Q: What does r2SCAN+rVV10, from the optical spectrum give for RbAuC₄ (P6/mmm)?
A: The plasma energy of the free electrons is 3.62 eV.

Task: estimate the r2SCAN+rVV10, from the optical spectrum result for BaCu2Sb2 (I4/mmm).
Answer: plasma energy of the free electrons 2.91 eV

Task: estimate the r2SCAN+rVV10, from the optical spectrum result for Ag2Te3Se (P-3m1).
Answer: plasma energy of the free electrons 3.02 eV

Task: estimate the r2SCAN+rVV10, from the optical spectrum result for Zr₃Al₂C₄ (R3̄m).
Answer: plasma energy of the free electrons 3.81 eV

Task: estimate the r2SCAN, from the optical spectrum result for Y₂Al (Pnma).
Answer: plasma energy of the free electrons 2.32 eV

Task: estimate the r2SCAN+rVV10, from the optical spectrum result for Na2CaHg (P4mm).
Answer: plasma energy of the free electrons 4.42 eV

Q: What does r2SCAN, from the optical spectrum give for ZrCuSiP (P4/nmm) (wavelength: 633, thickness: 10)?
A: The plasma energy of the free electrons is 3.26 eV.

Task: estimate the PBEsol, from the optical spectrum result for CaIn₇Sn (Fmm2) (wavelength: 633, thickness: 10).
Answer: plasma energy of the free electrons 6.06 eV

Task: estimate the r2SCAN, from the optical spectrum result for Pd₂InAl (Fm3̄m).
Answer: plasma energy of the free electrons 8.24 eV

Task: estimate the r2SCAN, from the optical spectrum result for CaNiSi (Pnma).
Answer: plasma energy of the free electrons 3.64 eV

Task: estimate the PBE, from the optical spectrum result for MoSi2-type TaNi₂ (wavelength: 633, thickness: 10).
Answer: plasma energy of the free electrons 4.12 eV

Task: estimate the r2SCAN, from the optical spectrum result for Hf2SbN2 (P-3m1) (wavelength: 633, thickness: 10).
Answer: plasma energy of the free electrons 4.12 eV